[WC] lead tin oxide (Pb3SnO) in Pm-3m, No. 221 (remark: doubtful): DOS near E_F (about ±0.2 eV) = 0.210 states/eV per atom